Computed values

monoclinic ordered Cs0.5Rb0.5Ag3Te2 (C2/m) (+1.6% uniaxial strain along [001]) was studied in LDA (remark: doubtful: the result may have an error that comes from the set-up or the analysis), where its directionally averaged hole effective mass (harmonic mean) equals 0.578 m0.
Within r2SCAN, tetragonal CeRuBiO (P4/nmm) (remark: doubtful: the cell isn't fully relaxed) is found to have an average DOS within approximately ±0.2 eV of the Fermi level of 0.488 states/eV per atom, a spin polarisation near the Fermi level of 26.70 % and a largest local magnetic moment (spin contribution) of 0.878 μB.
triclinic C6H7FO3 (P1) (at 2 GPa) was studied in DD-r²SCANH, where its computed electronic band gap equals 9.2 eV.
Within LDA, a sheet of VOCl is found to have an average DOS within approximately ±0.2 eV of the Fermi level of 0.981 states/eV per atom, a spin polarisation near the Fermi level of 100 % and a largest local magnetic moment (spin contribution) of 1.809 μB.
InGa3AsSb3 (Amm2) was studied in HSE06, where its computed electronic band gap equals 0.5 eV.
Within EAM (force field), orthorhombic Ni2Pt7 (Fmmm) is found to have a bulk modulus B_0 of 262 GPa.
rhombohedral CaZnCdTeO6 (R3) was studied in B3PW91, where its computed electronic band gap equals 3.8 eV.
Within LDA, tetragonal ZrGaAl2 (P4/mmm) is found to have an elastic-constant Debye temperature T_D of 435.7 K.